Simulation summary

## Si–N bond cleavage by HF together with H3O⁺ in the silicon nitride cluster model Si(OH)3-NHSi(OH)3 in aqueous solution, 3 additional explicit water molecules, 1 M preassociated etchant, associative pathway
r2SCAN-D4/SMD//B3LYP-D4 results
remark: this method missed its lab check; in ωB97M-V/SMD it lies below a neighboring minimum, so is no barrier from that side
ΔG‡(TS1) relative to separated reactants (Si–F formation + 2 H transfers, 25 °C): 15.4 kJ/mol

## the aqueous oxidation of the Si-Si bond of SiF3-SiH3 (a cluster model of silicon) by HO2⁻, 3 further explicit waters, etchant at 1 mol/L, multistep oxidation
ωB97M-V/C-PCM//B3LYP-D4 results
remark: this method missed its lab check; no saddle was found, so a constrained structure stands in for it
G(TS1) − G(separated reactants) for Si–O formation at 25 °C: 32.8 kJ/mol

## cleavage of the Si–F bond in the Si(SiH3)3–F cluster model of halogen-etched silicon by OH⁻ in aqueous solution, explicit solvation by 6 further H2O, 1 mol dm⁻³ etchant, by an associative mechanism
PBE0-D3(BJ)/SMD//B3LYP-D4 results
remark: this method missed its lab check; in ωB97M-V/SMD it lies below a neighboring minimum, so is no barrier from that side
Gibbs free energy of the first transition state (Si-O bond formation and H transfer) relative to the separated reactants at 25 °C: 15.6 kJ/mol

## HBr-mediated In–N bond scission in the InN model cluster InCl2(H2O)-NH2 in water, via initial addition of the incoming ligand to the metal, 1 M etchant as a preformed complex, 3 added explicit waters
ωB97M-V/C-PCM//B3LYP-D4 results
remark: this method missed its lab check; the vibrations don't confirm a saddle; includes the metal's uptake of water; the metal may hold too few waters
G(TS1) − G(separated reactants) for In–Br formation at 25 °C: -44.2 kJ/mol

## the aqueous oxidation of the Si-Si bond of SiH2(OH)-SiH(SiH3)2 (a cluster model of silicon) by peracetic acid, 3 further explicit waters, etchant at 1 mol/L, multistep oxidation
ωB97M-V/SMD//B3LYP-D4 results
remark: this method missed its lab check; in ωB97M-V/SMD it lies below a neighboring minimum, so is no barrier from that side
Gibbs free energy of the first transition state (Si-O bond formation and H transfer) relative to the separated reactants at 25 °C: 66.7 kJ/mol
TS2 free energy referenced to the free reactants (H-transfer step, T = 25 °C): 67.4 kJ/mol

## the aqueous cleavage of the Si-F bond of SiH2(SiH3)-F (a cluster model of silicon after a halogen's etch) by water (helped by HF), 3 further explicit waters, etchant at 1 mol/L, associative path
ωB97M-V/C-PCM//B3LYP-D4 results
remark: this method missed its lab check; no saddle was found, so a constrained structure stands in for it
G(TS1) − G(separated reactants) for Si–O formation at 25 °C: 44.5 kJ/mol

## aqueous cleavage of the Si-Ge bond of Si(OSiH3)3-GeH3 (a cluster model of SiGe under its native oxide) by F⁻, explicit solvation by 3 further H2O, 1 mol dm⁻³ etchant, by an associative mechanism
ωB97M-V/C-PCM//B3LYP-D4 results
remark: this method missed its lab check; in ωB97M-V/SMD it lies below a neighboring minimum, so is no barrier from that side
G(TS1) − G(separated reactants) for Si–F formation at 25 °C: 37.5 kJ/mol

## wet-etch step in which aqueous OH⁻ breaks the Si-Sn bond of the SiGeSn cluster model SiF3-SnH3, explicit solvation by 3 further H2O, 1 mol dm⁻³ etchant, by an associative mechanism
LC-ωPBE-D3(BJ)/SMD//B3LYP-D4 results
remark: this method missed its lab check; no saddle was found, so a constrained structure stands in for it; in ωB97M-V/SMD it lies below a neighboring minimum, so is no barrier from that side
Gibbs free energy of the first transition state (Si-O bond formation and H transfer) relative to the separated reactants at 25 °C: 35.4 kJ/mol

## oxidation of the Si-Si linkage in SiH2(OH)-SiH(SiH3)2 (a molecular model of silicon) in aqueous media with H2O2 as the oxidant, stepwise oxidative pathway, 1 M etchant, 3 added explicit waters
ωB97M-V/C-PCM//B3LYP-D4 results
remark: this method missed its lab check; in ωB97M-V/SMD it lies below a neighboring minimum, so is no barrier from that side
Gibbs free energy of the first transition state (Si-O bond formation and H transfer) relative to the separated reactants at 25 °C: 71.6 kJ/mol

## HCl-mediated Ga–N bond scission in the GaN model cluster Ga(OH)2(H2O)-NHGa(OH)2(H2O) in water, via initial addition of the incoming ligand to the metal, 1 M etchant as a preformed complex, 3 added explicit waters
PBE0-D3(BJ)/SMD//B3LYP-D4 results
remark: this method missed its lab check; no saddle was found, so a constrained structure stands in for it; includes the metal's uptake of water; the metal may hold too few waters; forms with a further bridge, which can be much lower, were left out
G(TS1) − G(separated reactants) for Ga–Cl formation at 25 °C: -26.5 kJ/mol

## breaking of the silicon-silicon bond in SiH(SiH3)F-SiH3 (a molecular model of silicon) by the OH⁻ ion in water, explicit solvation by 3 further H2O, 1 mol dm⁻³ etchant, by an associative mechanism
ωB97M-V/SMD//B3LYP-D4 results
remark: this method missed its lab check; in ωB97M-V/SMD it lies below a neighboring minimum, so is no barrier from that side
ΔG‡(TS1) relative to separated reactants (Si–O formation + 2 H transfers, 25 °C): 30.0 kJ/mol
Gibbs free energy change at 25 °C from the isolated reactants to the third transition state (transfer of hydrogen): -9.4 kJ/mol

## aqueous cleavage of the Ge-O bond of GeH2(GeH3)-OH (a cluster model of germanium) by HF with H3O⁺, 3 additional explicit water molecules, 1 M preassociated etchant, associative pathway
LC-ωPBE-D3(BJ)/SMD//B3LYP-D4 results
remark: this method missed its lab check; in ωB97M-V/SMD it lies below a neighboring minimum, so is no barrier from that side
Gibbs free energy of the first transition state (Ge-F bond formation and H transfer) relative to the separated reactants at 25 °C: 14.0 kJ/mol

## the aqueous cleavage of the Ge-Ge bond of Ge(GeH3)F2-GeH3 (a cluster model of germanium) by HF, 3 further explicit waters, etchant at 1 mol/L, direct path with no adduct
r2SCAN-D4/SMD//B3LYP-D4 results
remark: this method missed its lab check; the vibrations don't confirm a saddle
Gibbs energy of the first transition state relative to the separated reactants (Ge-F forms, Ge-Ge breaks and 2 H transfers, 25 °C): 140.2 kJ/mol

## oxidation of the Si-Si linkage in Si(SiH3)F2-SiH3 (a molecular model of silicon) in aqueous media with HOCl as the oxidant, stepwise oxidative pathway, 1 M etchant, 3 added explicit waters
ωB97M-V/C-PCM//B3LYP-D4 results
remark: this method missed its lab check; in ωB97M-V/SMD it lies below a neighboring minimum, so is no barrier from that side
Gibbs free energy of the first transition state (Si-O bond formation and H transfer) relative to the separated reactants at 25 °C: 35.9 kJ/mol

## aqueous cleavage of the Ge-Si bond of Ge(OSiH3)3-SiH3 (a cluster model of SiGe under its native oxide) by F⁻, explicit solvation by 3 further H2O, 1 mol dm⁻³ etchant, by an associative mechanism
PBE0-D3(BJ)/SMD//B3LYP-D4 results
remark: this method missed its lab check; no saddle was found, so a constrained structure stands in for it; in ωB97M-V/SMD it lies below a neighboring minimum, so is no barrier from that side
G(TS1) − G(separated reactants) for Ge–F formation at 25 °C: 31.8 kJ/mol

## H2O2-induced Si–C bond oxidation in aqueous medium for a cluster mimicking low-k SiOC:H (Si(OSiH3)3-CH3), stepwise oxidative pathway, 1 M etchant, 3 added explicit waters
PBE0-D3(BJ)/SMD//B3LYP-D4 results
remark: this method missed its lab check; in ωB97M-V/SMD it lies below a neighboring minimum, so is no barrier from that side
ΔG‡(TS1) relative to separated reactants (Si–O formation + 2 H transfers, 25 °C): 101.6 kJ/mol

## aqueous NbO(OH)2-ONbO(OH)2 + H2O2 reaction (Nb–O cleaved, etchant O–O bond preserved, Nb2O5 cluster model), 1 M etchant, 3 more waters treated explicitly, bond from the metal to the incoming group forms first
ωB97M-V/SMD//B3LYP-D4 results
remark: this method missed its lab check; in ωB97M-V/SMD it lies below a neighboring minimum, so is no barrier from that side; includes the metal's uptake of water; the metal may hold too few waters; forms with a further bridge, which can be much lower, were left out
G(TS1) − G(separated reactants) for Nb–O formation at 25 °C: -5.2 kJ/mol
relative Gibbs energy of TS3 at 25 °C (Nb-O bond formation and H transfer, separated reactants = 0): -21.2 kJ/mol

## the aqueous oxidation of the Si-Ge bond of Si(GeH3)2F-GeH3 (a cluster model of SiGe) by peracetic acid, 3 further explicit waters, etchant at 1 mol/L, multistep oxidation
ωB97M-V/C-PCM//B3LYP-D4 results
remark: this method missed its lab check; in ωB97M-V/SMD it lies below a neighboring minimum, so is no barrier from that side
Gibbs free energy of the first transition state (Si-O bond formation and H transfer) relative to the separated reactants at 25 °C: 55.7 kJ/mol

## the aqueous cleavage of the Ge-O bond of GeF3-OSiH3 (a cluster model of SiGe's oxide) by HF with H3O⁺, 3 further explicit waters, etchant at 1 mol/L, its parts already together, associative path
LC-ωPBE-D3(BJ)/SMD//B3LYP-D4 results
remark: this method missed its lab check; no saddle was found, so a constrained structure stands in for it; in ωB97M-V/SMD it lies below a neighboring minimum, so is no barrier from that side
Gibbs free energy of the first transition state (Ge-F bond formation and H transfer) relative to the separated reactants at 25 °C: 34.5 kJ/mol

## Si-N bond breaking by H2O (aqueous, Si3N4 cluster model Si(OH)3-N(SiH3)2), model with 3 extra explicit waters, reacting associatively in pure water
ωB97M-V/SMD//B3LYP-D4 results
remark: this method missed its lab check; in ωB97M-V/SMD it lies below a neighboring minimum, so is no barrier from that side
ΔG‡(TS1) relative to separated reactants (Si–O formation + 2 H transfers, 25 °C): 95.0 kJ/mol

## aqueous cleavage of the Si-Si bond of Si(OH)-Si under the dimer of a nine-atom cage cut from Si(100) and capped with H (a cluster model of silicon) by HF, explicit solvation by 3 further H2O, 1 mol dm⁻³ etchant, by an associative mechanism
r2SCAN-D4/SMD//B3LYP-D4 results
remark: this method missed its lab check; in ωB97M-V/SMD it lies below a neighboring minimum, so is no barrier from that side
ΔG‡(TS1) relative to separated reactants (Si–F formation + 2 H transfers, 25 °C): 46.0 kJ/mol

## Si-O bond breaking by H2O in the water-solvated Si(OH)3-OSi(OH)3 cluster model of SiO2, model with 2 extra explicit waters, reacting associatively in pure water
LC-ωPBE-D3(BJ)/SMD//B3LYP-D4 results
remark: this method missed its lab check; in ωB97M-V/SMD it lies below a neighboring minimum, so is no barrier from that side
G(TS1) − G(separated reactants) for Si–O formation at 25 °C: 59.6 kJ/mol
TS2 free energy referenced to the free reactants (H-transfer step, T = 25 °C): 81.5 kJ/mol

## the aqueous oxidation of the Ge-Si bond of Ge(SiH3)(OH)2-SiH3 (a cluster model of SiGe) by H2O2 with H3O⁺, 3 further explicit waters, etchant at 1 mol/L, its parts already together, multistep oxidation
PBE0-D3(BJ)/SMD//B3LYP-D4 results
remark: this method missed its lab check; in ωB97M-V/SMD it lies below a neighboring minimum, so is no barrier from that side
ΔG‡(TS1) relative to separated reactants (Si–O formation + 2 H transfers, 25 °C): 62.0 kJ/mol

## Ge-H bond breaking in GeH3-H (etch species: OH⁻, solvent: water), explicit solvation by 3 further H2O, 1 mol dm⁻³ etchant, by an associative mechanism
r2SCAN-D4/SMD//B3LYP-D4 results
remark: this method missed its lab check; in ωB97M-V/SMD it lies below a neighboring minimum, so is no barrier from that side
G(TS1) − G(separated reactants) for Ge–O formation at 25 °C: 104.6 kJ/mol